DFT results

Compound & Method & Remark & (+/0) donor level above the valence band [eV] & (+/0) donor level below the conduction band [eV] & (+1/0) charge transition level relative to the vacuum level [eV] \\
\hline
Au adatom defect on a suspended 1T-PtSe$_{2}$ monolayer & rev-vdW-DF2 & such values missed their lab check & 0.26 & 1.04 & -5.60 \\